{"compound": "tetragonal Ni2Se2Tl", "space_group": "#139", "method": "r²SCAN", "DOS within ~0.2 eV of EF [states/eV per atom]": 0.915}
{"compound": "trigonal AlN2W(11-20) surface", "space_group": "#156", "system": "4.5-Å-thick slab", "method": "AM05", "calculated E_gap [eV]": 0.00}
{"compound": "orthorhombic HfPtS2Se2", "space_group": "#44", "method": "HSE06+D3(BJ)-ATM", "calculated E_gap [eV]": 1.03}
{"compound": "InGa3Se2S2", "space_group": "P3m1", "system": "Pb substituting for Ga (next to 1 In and 3 Se), 1 in 12", "method": "PBE+D3(BJ)", "a-axis lattice constant [Å]": 3.795, "lattice parameter c [Å]": 15.92, "avg. dopant–NN distance (4 neighbors) [Å]": 2.805, "change in cell volume per atom [%]": 2.587}
{"compound": "orthorhombic BC2P(110) surface", "space_group": "#17", "system": "8.6-Å-thick slab", "method": "GGA-PBEsol", "specific surface energy [J m⁻²]": 2.08}
{"compound": "tetragonal sodium iron arsenide (NaFeAs)", "space_group": "#129", "system": "neutral H interstitial (H_i), relative to the pure elements, supercell of 24 atoms", "method": "LDA", "formation energy E_f [eV]": 0.15}
{"compound": "alpha-quartz BeF2", "space_group": "P3121", "system": "(0001) surface, 7.0 Å film", "method": "GGA-PBEsol", "E_vac − E_VBM [eV]": 9.66}
{"compound": "D019 Fe3Ge", "space_group": "#194", "method": "GGA-PBEsol", "calculated E_gap [eV]": 0.00}
{"compound": "Co2NiAl", "space_group": "I4/mmm", "system": "(100) surface, 5.3 Å film", "method": "GGA-PBEsol", "work function Φ [eV]": 4.72}
{"compound": "Al2O3", "space_group": "Pbcn", "system": "(100) surface, 10.6 Å film", "method": "SevenNet-l3i5+D3(BJ) (machine-learned potential)", "specific surface energy [J m⁻²]": 1.81, "measured": "Al2O3 (phase not stated): mean surface energy 0.905 J/m² (face)"}
{"compound": "monoclinic GeO6Te2", "space_group": "#14", "method": "HSE", "calculated maximum gap around the Fermi energy [eV]": 5.115, "calculated electronic gap between occupied and empty levels [eV]": 5.115}
{"compound": "Zn2BVAs4", "space_group": "I-4", "method": "GGA-PBEsol", "E_f [eV/atom]": 0.09}